DFT results

compound; symmetry; functional; formation enthalpy [eV/atom]
BiSnAu₃Sb; Cmcm, no. 63; r2SCAN meta-GGA; 0.0